Calculated properties

According to LAK, a Bi_Zn center in LaZnPO in P4/nmm, tetragonal (under -2.4% of biaxial strain in the (001) plane (on the ordered crystal's own axes), 1 in 8) (remark: doubtful: it includes the strain energy of another functional's geometry) has a substitutional energy of 5.17 eV. According to SevenNet-0+D3(BJ) (machine-learned potential), N substituting for O in cubic SrTiO3 in Pm-3m (1 in 24) has a substitutional energy of 4.76 eV. According to HSE06@PBE, chalcopyrite silver gallium sulfide has a calculated band gap Eg of 2.16 eV. In the lab, AgGaS2 (I-42d) shows a band gap of 2.7 eV (chalcopyrite, 298 K). At the rVV10 level, SnGeBi4Te8 in P-1, triclinic shows a calculated band gap Eg of 0.41 eV. At the PET-OMat-S (machine-learned potential) level, a Zr_Y center in YCuAsP in P4/nmm, tetragonal (1 in 8) shows a substitutional energy of 0.69 eV. According to BLYP, Pt substituting for Ni (next to 4 Co, 6 Cu and 2 Ni) in CoNiCu2 in Cm (16.7% Pt) has an average DOS within approximately ±0.4 eV of the Fermi level of 0.989 states/eV per atom, an electron spin polarization in an energy window around EF of -62.73 %, a M_tot per cell of 12.12 Bohr magnetons and a highest spin magnetic moment among all atomic sites of 1.650 Bohr magnetons. At the DFT-PBE level, AuCu3-type LaBi3(111) (8.7 Å film) shows an average nearest-neighbor distance of 3.410 angstrom, a film thickness measured between the outermost atomic centers of 5.838 angstrom and a separation of the closest pair of atoms of 3.260 angstrom. According to DFT-PBEsol, a neutral Al vacancy (next to 8 Al, 3 Nb and 1 Ta) in TaNbAl6 in C2/m (24-atom cell) has an average outward breathing displacement of the defect's nearest neighbours of -0.053 angstrom and a maximum change in position of a host atom of 0.139 angstrom. According to DFT-PBE, W4Cr(0001) in R-3m, rhombohedral (4.5 Å film) has a WF of 3.86 eV. According to MACE-MPA-0 (machine-learned potential), MnZnSe2 in P-3m1, trigonal has an average volume per atom of 19.9 A^3/atom. At the DFT (LDA) level, HfNbN2 in P-3m1, trigonal shows a lowest Γ-point phonon frequency excluding acoustic modes (imaginary reported as negative) of 104.5 cm-1. According to DFT-PBE, In2Al2P3As in Cmm2, orthorhombic has a B0 of 67 GPa. At the SevenNet-0 (machine-learned potential) level, an Ag_Ge center in GST124 in R3m, rhombohedral (1 in 4) (remark: doubtful: it includes the strain energy of another functional's geometry) shows a substitutional energy of 0.33 eV. According to PET-OMat-S (machine-learned potential), wurtzite boron phosphide(10-10) (11.0 Å film) has a surface formation energy of 1.57 J m⁻². According to r²SCAN+rVV10, Ga2Al2P3As(010) in Cm, monoclinic (7.9 Å film) has an electron affinity (EA) of 4.19 eV. According to DFT-PBE, HfSnGeSi3N8 in Pm (remark: doubtful) has a hole effective mass mh* harmonically averaged over directions of 1.348 m_0. According to DFT (LDA), a V_C^× center in Ti2HfCN2 in P-3m1, trigonal (24-atom cell, from the pure elements) has a defect formation enthalpy ΔHf of 1.23 eV. According to optB88-vdW, a V_N^× center (next to 3 Ti and 3 Zr) in ZrTiN2 in R-3m, rhombohedral (32-atom cell) has an average DOS within approximately ±0.4 eV of the Fermi level of 0.373 states/eV per atom. At the PBE+D4 level, CdZn2S2Se(100) in Imm2, orthorhombic (8.0 Å film) shows a calculated min. direct gap of 1.851 eV. According to AM05, CaMgTe2 in P3m1 has a calculated min. direct gap of 2.407 eV. According to DFT-r2SCAN, PtPdGeSi(001) in P2_1/m, monoclinic (18.2 Å film) has a WF of 4.63 eV. At the DFT-r2SCAN level, wurtzite aluminum phosphide(10-10) (10.0 Å film) shows an ionisation energy of 5.97 eV. According to rev-vdW-DF2, a 2D slab of CrPI in R3m, rhombohedral (2 layers) has an average DOS within approximately ±0.2 eV of the Fermi level of 0.613 states/eV per atom, an electron spin polarization in an energy window around EF of 98.91 % and a highest spin magnetic moment among all atomic sites of 2.380 Bohr magnetons. At the DFT-PBE level, SrCaZr2Nb4O16 in C2 shows an electron effective mass m* of 1.22 m_0. According to DFT (LDA), a sheet of HfTe2 in P63mc (3 layers) (remark: doubtful) has a WF of 5.00 eV. At the revPBE level, tantalum(001) in Pm-3n, cubic (8.5 Å film) shows an average DOS within approximately ±0.2 eV of the Fermi level of 1.438 states/eV per atom. According to DFT-HSE06, a 2D slab of tungsten diselenide has an electron affinity (EA) of 3.21 eV. According to DFT-PBE, the (110) surface of zinc-blende CdS in F-43m (4.1 Å film) has an ionisation energy of 6.00 eV. Experimentally, CdS (phase not stated) has an ionisation energy of 6.7 eV (single crystal, (110) face, 1x1 surface). According to DFT-PBE, vanadium on the hafnium site (site 1 of 2) in Hf2Si3C5 in Cm, monoclinic (1 in 6) (remark: doubtful: it relaxed to a cell whose proportions differ from the given one's by over 8%) has a M_tot per cell of 0.751 Bohr magnetons and a highest spin magnetic moment among all atomic sites of 0.376 Bohr magnetons. According to DFT-PBEsol, PtRu2GaAl2(100) in Cmmm, orthorhombic (8.5 Å film) (remark: doubtful: it includes the strain energy of another functional's geometry) has a surface formation energy of 2.26 J m⁻². According to r²SCAN+D3(BJ), a sheet of TiPt2S2Se4 in Cm (2 layers) has a cleavage energy Ecl of 0.44 J m⁻². According to DFT-PBEsol, BaCa(110) in Pm-3m, cubic (13.1 Å film) has an average nearest-neighbor distance of 3.904 angstrom, a film thickness measured between the outermost atomic centers of 10.13 angstrom and a separation of the closest pair of atoms of 3.872 angstrom.